At the Boltzmann equation in r2SCAN level, andalusite (Al<sub>2</sub>SiO<sub>5</sub>) (temperature: 600) shows a mean lattice thermal conductivity in r2SCAN at 600 K of 5.8 W/(m K), a lattice thermal conductivity in its worst direction at 600 K by the Boltzmann equation in r2SCAN of 3.90 W/(m K), a ratio of the best direction's lattice thermal conductivity to the worst's at 600 K by the Boltzmann equation in r2SCAN of 1.89, a mean width of the phonons, as a share of their frequency, at 600 K by the Boltzmann equation in r2SCAN of 3.95 % and a share of the lattice thermal conductivity that is tunnelling between modes at 600 K by the Boltzmann equation in r2SCAN of 21.63 %.

According to Boltzmann equation in r2SCAN, AcVO4 (space group P21/c) (temperature: 600) has a mean lattice thermal conductivity in r2SCAN at 600 K of 1.45 W/(m K), a lattice thermal conductivity in its worst direction at 600 K by the Boltzmann equation in r2SCAN of 1.31 W/(m K), a ratio of the best direction's lattice thermal conductivity to the worst's at 600 K by the Boltzmann equation in r2SCAN of 1.27, a mean width of the phonons, as a share of their frequency, at 600 K by the Boltzmann equation in r2SCAN of 5.50 % and a share of the lattice thermal conductivity that is tunnelling between modes at 600 K by the Boltzmann equation in r2SCAN of 30.00 %.